When P substituting for Sb (site 5 of 5) in InGa7As3Sb5 (Pm) (1 in 10) is calculated with DFT (PBEsol), the calculated energy gap between occupied and unoccupied states is 0.000 eV.
When ordered NbAs₀.₂₅P₀.₇₅ (Pmm2) is calculated with HSE06 hybrid DFT, the calculated energy gap between occupied and unoccupied states is 0.000 eV.
When a cadmium-for-tantalum substitution in LaTaO₄ (Cmc2₁) (substitution level 1/4) is calculated with DD-r²SCANH, the calculated energy gap between occupied and unoccupied states is 2.593 eV, the cell spin magnetic moment is 3 Bohr magnetons and the maximum local spin moment is 0.857 Bohr magnetons.
When Si substituting for N (next to 2 Ga and 4 Sc) in Sc3GaN4 (Cmmm) (25% Si) is calculated with r2SCAN meta-GGA, the calculated energy gap between occupied and unoccupied states is 0.000 eV.
We ran HSE06 hybrid DFT on CrF5 (C2/c) and found that its calculated energy gap between occupied and unoccupied states is 2.425 eV and its maximum local spin moment is 0.884 Bohr magnetons.
When a neutral yttrium vacancy (site 4 of 4) in Y₈CoIn₃ (P6₃mc) (periodic cell with 24 atoms) is calculated with r²SCAN+rVV10, the calculated energy gap between occupied and unoccupied states is 0.000 eV.
When a germanium-for-arsenic substitution in In₅GaAs₂Sb₄ (P1) (substitution level 1/6) is calculated with HSE06 hybrid DFT, the calculated energy gap between occupied and unoccupied states is 0.000 eV.
We ran DFT (PBEsol) on a silicon-for-nitrogen substitution (next to 1 Al and 3 Ga) in ordered In₀.₁₂₅Ga₀.₆₂₅Al₀.₂₅N (P4̄m2) (substitution level 1/16) and found that its calculated energy gap between occupied and unoccupied states is 0.000 eV.
We ran rev-vdW-DF2 on P substituting for Se in PtSSe (R-3m) (1 in 8) and found that its calculated energy gap between occupied and unoccupied states is 0.000 eV.
When In₄Al₃As₄Sb₃ (Cm) is calculated with rMS-RPBEl, the calculated energy gap between occupied and unoccupied states is 0.000 eV.
When a cadmium-for-bismuth substitution in rhombohedral perovskite BiAlO₃ (substitution level 1/8) is calculated with mBJ (remark: doubtful: a missing or small moment may come from starting with too little spin, or none), the calculated energy gap between occupied and unoccupied states is 0.000 eV.
When a neutral bromine vacancy in TlGeSbBr₆ (P312) (periodic cell with 27 atoms) is calculated with r²SCANh, the calculated energy gap between occupied and unoccupied states is 1.490 eV, the cell spin magnetic moment is 1 Bohr magnetons and the maximum local spin moment is 0.516 Bohr magnetons.